RPBE ΔSCF on r2SCAN+rVV10 geometries predicts that an O atom (bonded to H and C, and to Ti of the surface) of intact adsorbed hexafluoroacetylacetone (enol) on bare C54-TiSi2(001) (coverage 0.64 per nm²) (remark: not checked against measurements; the thin slab distorts; the surface is metastable, as it has a lower form) has a core-level O 1s binding-energy shift (relative to O bonded to H and C in gaseous Hhfac, after adding the adsorbate-free surface's work function) of -2.49 eV. PBEsol ΔSCF on r2SCAN+rVV10 geometries gives a surface Ga atom (bonded to O and 3 As; 1.4 Å below the surface's top heavy atom; one of 6 alike) of GaAs(110) with one OH on each surface Ga atom and one H on each surface As atom (remark: its lab check passed, but had no case like this; the surface is metastable, as it has a lower form) a Ga 2p3/2 BE shift from the substrate signal of 0.03 eV. scalar-relativistic r2SCAN gives the isolated neutral I–Ba diatomic system (energies in the center-of-mass system, collision at zero impact parameter, lowest state found) (remark: not checked against measurements) a distance of closest approach at 1000 eV of 0.752 angstrom and a distance of closest approach at 3000 eV of 0.538 angstrom. r2SCAN+rVV10 + harmonic transition-state theory on rescaled r2SCAN geometries and vibrations predicts that F migration by the interstitial mechanism in Ru in P63/mmc (in the fastest direction, along [001]) (remark: not checked against measurements; most of the impurity would be trapped at vacancies, so a measured diffusivity would be lower; reaching this path from the most stable site may cost more) has a log10 of the diffusion coefficient in m²/s at 100 °C of -14.1, a log10 of the diffusion coefficient in m²/s at 400 °C of -10.8, a log10 of the diffusion coefficient in m²/s at 800 °C of -9.2, an activation energy for diffusion from the Arrhenius slope at 400 °C of 0.55 eV and a log₁₀[D₀/(m² s⁻¹)] at 400 °C of -6.7. ωB97M-V/SMD//B3LYP-D4 predicts that the aqueous oxidation of the Si-Si bond of Si(SiH3)F2-SiH3 (a cluster model of silicon) by peracetic acid with HF (3 extra explicit H2O, preassociated etchant at 1 mol/L, multistep oxidation) (remark: this method missed its lab check) has a gas-phase ΔE$_{el}$ part of the activation Gibbs energy at 25 °C of 14.4 kJ mol⁻¹, a continuum solvation contribution to ΔG‡ at 25 °C of -12.6 kJ mol⁻¹, a zero-point energy contribution to the Gibbs free energy of activation at 25 °C of 1.3 kJ mol⁻¹, a thermal enthalpy contribution to ΔG‡ at 25 °C of 0.3 kJ mol⁻¹ and a −TΔS‡ at 25 °C of 54.6 kJ mol⁻¹. PBEsol (partly with r2SCAN force constants) + T-matrix and Boltzmann transport predicts that a Te-for-As substitution in ZB InAs (q = +1, defect density 1×10²⁰ cm⁻³, without phonon-carrier scattering) (remark: the same calculation in r2SCAN missed its lab check on dopants that give free carriers; the defect's scattering is probably a little low; the host's gap nearly or wholly closes in this functional) has a lattice contribution to thermal conductivity at 300 K including boundary scattering with L$_{b}$ = 20 nm of 2.82 W m⁻¹ K⁻¹, a lattice contribution to thermal conductivity at 300 K including boundary scattering with L$_{b}$ = 100 nm of 5.63 W m⁻¹ K⁻¹ and a lattice contribution to thermal conductivity at 300 K including boundary scattering with L$_{b}$ = 1000 nm of 10.3 W m⁻¹ K⁻¹. HSE06 on r2SCAN+rVV10 geometries predicts that few-layer WS$_{2}$ (4 layers) with AbA CaC AcA CaC stacking order (bottom-up stacking notation, uppercase anions) (remark: not checked against measurements) has a fraction of the CBM state localized on layer 1 from the bottom of 8 %, a fraction of the CBM state localized on layer 2 from the bottom of 33 %, a fraction of the CBM state localized on layer 3 from the bottom of 41 % and a fraction of the CBM state localized on layer 4 from the bottom of 18 %. HSE06 on r2SCAN geometries gives an O atom (bonded to 1 In, 1 Ga and 2 Zn; 2.98 Å from the defect) at an O vacancy holding one H (charge -1; as H on metal; the missing O was bonded to 1 In and 3 Zn; nearest metals Zn at 1.7 Å, Zn at 1.9 Å, Zn at 2.6 Å, In at 3.1 Å and Ga at 3.3 Å) in InGaZnO$_{4}$ with an amorphous structure (remark: such values missed their lab check; a learned potential made the glass; metals trap two of the electrons, and in HSE06 such forms are almost never as stable as charge +1) a nuclear quadrupole coupling constant C_Q of ¹⁷O of 2.96 MHz.